compound	symmetry	case	theory	remark	conduction-band effective mass [m₀]	measured
Cu2CdSiSeS3	P1	-	r²SCAN	-	0.19	-
PbH3BrClF	Pnma	at 4 GPa	SOGGA11	-	1.67	-
InGa2AlSb4	I-4	-	r²SCAN	-	0.04	-
LaLuO3	P3m1	-	r²SCAN	-	1.15	-
AsOF	Cc	+3% biaxial strain in the (100) plane	r²SCAN+D3(BJ)	-	0.89	-
NaLa2TlS4	P2/m	-	HSE06	doubtful	0.75	-
zinc blende BeTe	-	-	LDA+SOC	-	0.35	-
orthorhombic Sb2Se3	Pnma	+4.5% [001]/[010] shear strain	HSE06+D3	-	0.28	unstrained Sb2Se3 (Pnma): electron mass = 2.2 m_e